When Cd1 Ge1 Li2 S2 Te2 [No. 42] is calculated with HSE, the calculated energy gap is 1.31 eV.
We ran GGA-PBEsol on Ba3 O8 Sb2 [No. 166] and found that its calculated energy gap is 2.86 eV.
When Al2 Ge1 N4 Zn1 [No. 6] (same cell size and shape as ZnAl2SnN4) is calculated with HSE, the calculated energy gap is 2.44 eV.
When SrZrO3 [Pnma] (+2.25% shear strain between [010] and [100]) is calculated with optB88-vdW, the calculated energy gap is 3.77 eV.
We ran GGA-PBEsol on TlPN2 [Fd-3m] and found that its calculated energy gap is 0.87 eV.
When gallium orthoniobate (GaNbO4) [No. 12] is calculated with DD-RSH-CAM, the calculated energy gap is 6.55 eV.
We ran HISS on Br6 In1 Na1 Sr2 [No. 146] and found that its calculated energy gap is 4.44 eV.
We ran v2-sregTM on Cr4 Hf1 Nb1 [No. 216] and found that its calculated energy gap is 0.00 eV.
We ran r²SCANh on Cd2 Mg1 S3 [No. 164] (under biaxial strain of -1% in the (0001) plane) and found that its calculated energy gap is 1.98 eV.
We ran HSE on Ag1 Au1 Na2 Se2 [No. 187] (same cell size and shape as Na2AgAuTe2) and found that its calculated energy gap is 0.00 eV.
We ran BEEF-vdW on ZrPd2 [Fddd] and found that its calculated energy gap is 0.00 eV.
We ran HSE on Li4BaAs2 [R-3m] and found that its calculated energy gap is 1.27 eV.